Simulation summary

- Ru diffusion along the coincidence interface of Cu(111) with Ta-terminated WC-type TaN(0001), matched at 4:3 surface cells, rotated by 30°, TaN strained by -0.6% and -0.6%: GGA-PBEsol (remark: the same calculation in r2SCAN missed its lab check; an idealized interface; may depend on the cell's width) vacancy-mediated migration barrier of substitutional Ru on Cu sites along [-101], as an Ru–vacancy pair 1.21 eV, vacancy-mediated migration barrier of substitutional Ru on Cu sites along [1-21], as an Ru–vacancy pair 1.21 eV
- Ru diffusion along the Σ3 (111)[1-10] symmetric tilt grain boundary in fcc Cu: r²SCAN (remark: this method missed its lab check) vacancy-mediated migration barrier of substitutional Ru on Cu sites along [1-10], as an Ru–vacancy pair 1.15 eV, vacancy-mediated migration barrier of substitutional Ru on Cu sites along [11-2], as an Ru–vacancy pair 1.15 eV